We ran DFT (r2SCAN) on CaMn3P2 (C2/m) and found that its Mn 3d orbital occupancy per atom is 5.7, its normalized first moment of the occupied Mn 3d projected density of states about E_F is -3.04 eV, its P 3p orbital occupancy per atom is 4.4 and its normalized first moment of the occupied P 3p projected density of states about E_F is -4.05 eV.
When orthorhombic CaSb2O(PO4)2 (Pnma) is calculated with DFT (r2SCAN), the Sb 5s orbital occupancy per atom is 1.8, the mean energy of the filled antimony 5s states measured from the valence band edge is -6.32 eV, the Sb 5p orbital occupancy per atom is 1.3, the mean energy of the filled antimony 5p states measured from the valence band edge is -5.11 eV, the P 3p orbital occupancy per atom is 1.0 and the mean energy of the filled phosphorus 3p states measured from the valence band edge is -6.06 eV.
We ran r²SCAN+rVV10 on rhombohedral Rb4Ac3NpTe8 (R-3m) and found that its Rb 4p orbital occupancy per atom is 6.0, its mean energy of the filled rubidium 4p states measured from the valence band edge is -11.22 eV, its Ac 6d orbital occupancy per atom is 1.8, its Ac 5f orbital occupancy per atom is 0.4, its mean energy of the filled actinium 5f states measured from the valence band edge is -2.45 eV and its Np 6d orbital occupancy per atom is 1.9.
When orthorhombic BaCaGa2 (Cmcm) is calculated with DFT (r2SCAN), the Ba 5p orbital occupancy per atom is 6.0, the normalized first moment of the occupied Ba 5p projected density of states about E_F is -14.23 eV, the Ga 4s orbital occupancy per atom is 1.1, the normalized first moment of the occupied Ga 4s projected density of states about E_F is -6.67 eV, the Ga 4p orbital occupancy per atom is 2.8 and the normalized first moment of the occupied Ga 4p projected density of states about E_F is -2.34 eV.
When tetragonal BaRhIrSb2 (I-4m2) is calculated with r²SCAN+rVV10, the Ba 5p orbital occupancy per atom is 6.0, the normalized first moment of the occupied Ba 5p projected density of states about E_F is -14.25 eV, the Rh 4d orbital occupancy per atom is 8.5, the normalized first moment of the occupied Rh 4d projected density of states about E_F is -2.93 eV, the Ir 5d orbital occupancy per atom is 8.2 and the normalized first moment of the occupied Ir 5d projected density of states about E_F is -3.15 eV.
We ran DFT (r2SCAN) on tetragonal CeNiRhSi2 (P4/nmm) and found that its Rh 4d orbital occupancy per atom is 8.3, its normalized first moment of the occupied Rh 4d projected density of states about E_F is -3.23 eV, its Si 3p orbital occupancy per atom is 2.8 and its normalized first moment of the occupied Si 3p projected density of states about E_F is -3.48 eV.
We ran DFT (r2SCAN) on monoclinic MnNi5 (Cm) and found that its Mn 3d orbital occupancy per atom is 5.7, its normalized first moment of the occupied Mn 3d projected density of states about E_F is -2.74 eV, its Ni 3d orbital occupancy per atom is 8.8 and its normalized first moment of the occupied Ni 3d projected density of states about E_F is -2.30 eV.
We ran r²SCAN+rVV10 on monoclinic NiPt2Te6 (C2/m) and found that its Te 5p orbital occupancy per atom is 4.2 and its normalized first moment of the occupied Te 5p projected density of states about E_F is -3.50 eV.
When monoclinic Sr2Mg3Si4 (C2/m) is calculated with DFT (r2SCAN), the Si 3p orbital occupancy per atom is 3.8 and the normalized first moment of the occupied Si 3p projected density of states about E_F is -3.04 eV.
We ran r²SCAN+rVV10 on hexagonal Sr10Bi3Sb3 (P-62m) and found that its Bi 6s orbital occupancy per atom is 1.8, its normalized first moment of the occupied Bi 6s projected density of states about E_F is -10.82 eV, its Bi 6p orbital occupancy per atom is 4.9, its normalized first moment of the occupied Bi 6p projected density of states about E_F is -2.24 eV, its Sb 5s orbital occupancy per atom is 1.8 and its normalized first moment of the occupied Sb 5s projected density of states about E_F is -9.18 eV.
We ran r²SCAN+U+rVV10 on monoclinic VCl3·6H2O (P21/c) and found that its Cl 3p orbital occupancy per atom is 5.6 and its mean energy of the filled chlorine 3p states measured from the valence band edge is -1.92 eV.
We ran DFT (r2SCAN) on monoclinic AcOsSi2 (P21/m) and found that its Ac 6d orbital occupancy per atom is 2.4, its normalized first moment of the occupied Ac 6d projected density of states about E_F is -3.13 eV, its Ac 5f orbital occupancy per atom is 0.5, its normalized first moment of the occupied Ac 5f projected density of states about E_F is -3.39 eV, its Os 5d orbital occupancy per atom is 7.1 and its normalized first moment of the occupied Os 5d projected density of states about E_F is -2.73 eV.